Calculated properties

According to HSE06 ΔSCF on r²SCAN geometries, a metal with a share of the trapped electrons at an O vacancy holding one H (charge -1; with two electrons trapped on metals) in amorphous Ga-Zn oxide (Ga:Zn = 2:1) (remark: not checked against measurements; a learned potential made the glass; some sites may ionize in a larger cell; some sites include a lasting rearrangement of the glass) has a Ga 2p binding energy shift scatter (1σ, 40 sites where the selected atom is Ga) of 0.26 eV and a Zn 2p binding energy shift scatter (1σ, 11 sites where the selected atom is Zn) of 0.35 eV.

At the r²SCAN ΔSCF level, the nearest metal to an H on metal at an O vacancy holding two H (charge +2) in amorphous 1:3:6 indium-gallium-zinc oxide (remark: not checked against measurements; a learned potential made the glass; some sites aren't minima in HSE06; some sites include a lasting rearrangement of the glass) shows a Ga 2p binding energy shift scatter (1σ, 6 sites where the selected atom is Ga) of 0.21 eV.

At the HSE06 ΔSCF on r²SCAN geometries level, the metal atom (of those within 4 Å) whose 1s level changes most at interstitial H (charge +1) in amorphous gallium-zinc oxide (1:5 Ga:Zn) (remark: not checked against measurements; a learned potential made the glass; some sites include a lasting rearrangement of the glass) shows a Ga 2p binding energy shift scatter (1σ, 6 sites where the selected atom is Ga) of 0.36 eV and a Zn 2p binding energy shift scatter (1σ, 22 sites where the selected atom is Zn) of 0.40 eV.

At the r²SCAN ΔSCF level, a metal with a share of the trapped electrons at interstitial H (charge -1; with two electrons trapped on metals) in amorphous Ga2O3 (a-Ga2O3) (remark: not checked against measurements; a learned potential made the glass; some sites may ionize in a larger cell; most sites include a lasting rearrangement of the glass) shows a Ga 2p binding energy shift scatter (1σ, 60 sites where the selected atom is Ga) of 0.33 eV.

According to r²SCAN ΔSCF, the metal atom (of those within 4 Å) whose 1s level changes most at interstitial H (charge +1) in amorphous In-Ga-Zn oxide (In:Ga:Zn = 1:1:4) (remark: not checked against measurements; a learned potential made the glass; some sites include a lasting rearrangement of the glass) has a Ga 2p binding energy shift scatter (1σ, 4 sites where the selected atom is Ga) of 0.23 eV and a Zn 2p binding energy shift scatter (1σ, 14 sites where the selected atom is Zn) of 0.37 eV.

According to HSE06 ΔSCF on r²SCAN geometries, the nearest metal to an H on metal at an O vacancy holding one H (charge -1; with two electrons trapped on metals) in a-InGaZnO4 (cooling rate 3 K/ps) (remark: not checked against measurements; a learned potential made the glass; most sites may ionize in a larger cell; some sites include a lasting rearrangement of the glass; most sites are probably less stable than at charge +1) has a Ga 2p binding energy shift scatter (1σ, 7 sites where the selected atom is Ga) of 0.31 eV.

At the HSE06 ΔSCF on r²SCAN geometries level, the nearest metal to an H on metal at interstitial H (charge -1) in amorphous 2:1:1 indium-gallium-zinc oxide (remark: not checked against measurements; a learned potential made the glass; some sites include a lasting rearrangement of the glass; most sites probably have a lower form) shows a Ga 2p binding energy shift scatter (1σ, 8 sites where the selected atom is Ga) of 0.35 eV.

At the HSE06 ΔSCF on r²SCAN geometries level, the metal atom (of those within 4 Å) whose 1s level changes most at interstitial H (charge +1) in amorphous gallium-zinc oxide (1:2 Ga:Zn) (remark: not checked against measurements; a learned potential made the glass; most sites include a lasting rearrangement of the glass) shows a Ga 2p binding energy shift scatter (1σ, 10 sites where the selected atom is Ga) of 0.27 eV.

At the LAK ΔSCF on r²SCAN geometries level, the nearest metal to an H on metal at an O vacancy holding one H (charge +1) in amorphous 10:1:1 indium-gallium-zinc oxide (remark: not checked against measurements; a learned potential made the glass; some sites aren't minima in HSE06) shows a Ga 2p binding energy shift scatter (1σ, 6 sites where the selected atom is Ga) of 0.29 eV.

According to r²SCAN ΔSCF, the metal atom (of those within 4 Å) whose 1s level changes most at an O vacancy (charge +2) in amorphous 1:3:2 indium-gallium-zinc oxide (remark: not checked against measurements; a learned potential made the glass; some sites include a lasting rearrangement of the glass) has a Ga 2p binding energy shift scatter (1σ, 14 sites where the selected atom is Ga) of 0.21 eV, an In 3d binding energy shift scatter (1σ, 6 sites where the selected atom is In) of 0.44 eV and a Zn 2p binding energy shift scatter (1σ, 13 sites where the selected atom is Zn) of 0.53 eV.

According to HSE06 ΔSCF on r²SCAN geometries, the nearest metal to an H on metal at an O vacancy holding one H (charge -1; with two electrons trapped on metals) in amorphous indium-gallium oxide (1:1 In:Ga) (remark: not checked against measurements; a learned potential made the glass; some sites may ionize in a larger cell; some sites aren't minima in HSE06; some sites include a lasting rearrangement of the glass; most sites are probably less stable than at charge +1) has a Ga 2p binding energy shift scatter (1σ, 18 sites where the selected atom is Ga) of 0.35 eV.